Calculated properties

DFT-r2SCAN run on RuBi3 (space group Im-3) finished: density = 10.56 g/cm3, cohesive energy = 3.16 eV/atom, density of states at the Fermi energy = 1.067 per eV per atom
r2SCAN+U run on LaCoO3 (space group C2/c) finished: density = 6.88 g/cm3; vs experiment: LaCoO3 (perovskite, R-3c): density 7.3 g/cm³ (from unit-cell volume)
DFT-r2SCAN run on K2Na4AlO3 (space group P-1, #2) finished: density = 1.33 g/cm3, ΔE vs. competing phases = 138 meV atom⁻¹, cohesive energy = 3.24 eV/atom, density of states at the Fermi energy = 0.22 per eV per atom
DFT-r2SCAN run on LiCu2Al4 (space group R-3m, #166) finished: density = 4.02 g/cm3, ΔE vs. competing phases = -13 meV atom⁻¹, density of states at the Fermi energy = 0.19 per eV per atom